Computed values

L12 PdPt3 (111), slab thickness = 6.9 Å
functional: DFT (LDA)
remark: doubtful: it includes the strain energy of another functional's geometry
surface energy σ: 2.1 J m⁻²

Ni2AuSn (#225)
functional: SevenNet-0 (machine-learned potential)
remark: without LO-TO splitting
ω_max(Γ): 162 cm^-1

In2Al2PAs3 (010) (#8), slab thickness = 6.2 Å
functional: DFT-PBEsol
electron affinity (EA): 4.9 eV

Li4Sr3PbN4 (#121)
functional: PET-OMat-S (machine-learned potential)
mean atomic volume: 18 A^3/atom

α-TeO2 (P41212), neutral H interstitial, 24-atom cell, O-rich
functional: DFT (r2SCAN)
remark: doubtful: it includes the strain energy of another functional's geometry
E_form: 1.4 eV

SrCa2F6 (I4/mmm)
functional: DFT-PBEsol
mean atomic volume: 14 A^3/atom

CuAu-ordered AlGaN2 (P-4m2)
functional: DFT-PBEsol
remark: doubtful: it includes the strain energy of another functional's geometry
GaN–AlN mixing energy (F-43m endmembers as reference): 1.767 meV atom⁻¹

tetragonal ZrAl3 (100), slab thickness = 6.0 Å
functional: MS2
work function φ: 4.3 eV
lab value: ZrAl3 (phase not stated): work function = 3.31 eV (1400 K, approximate)

zinc-blende HgTe (110), slab thickness = 13.8 Å
functional: HSEsol
computed direct gap Eg,dir: 0.819 eV
lab value: bulk HgTe (zincblende, F-43m): band gap = 0.0 eV (298 K, zero-gap, direct)

Ge5SiN8 (#82), N_{i} (q = 0) center, supercell of 28 atoms
functional: DFT (r2SCAN)
net μ_spin per cell: 1 μ_B
largest on-site spin moment: 0.230 μ_B

MgZn3O4 (#6)
functional: DFT (r2SCAN)
enthalpy of formation: -2.0 eV/atom

laitakarite (Bi4Se3) (R-3m), neutral Se vacancy (6-fold site), 28-atom cell, Se-rich
functional: MACE-MPA-0+D3(BJ) (machine-learned potential)
E_form: 2.2 eV